At the DFT (PBEsol) level, PbBi2Te4 in I-4m2 (at 1.5 GPa) shows a mean atomic volume of 33.8 Å^3/atom.